formula & case & functional & remark & Bader effective charge of the Ge being attacked [e] & Bader charge q(S) of the leaving atom [e] & partial charge (Bader) on the molecule's N [e] & net Bader charge on the transferring H [e] \\
\hline
GeS$_2$ glass & reaction Ge-S + NH3 → Ge-NH2 + H-S of one molecule with one Ge-S bond, at the transition state, at one 2.42 Å Ge–S bond picked for a low product, with the attacked Ge bonded to 2 S, and the leaving S to 2 Ge at 89° to the bond & r²SCAN+rVV10 & a learned potential made the glass; the highest of 2 saddles & 1.03 & -0.31 & -1.38 & 0.01 \\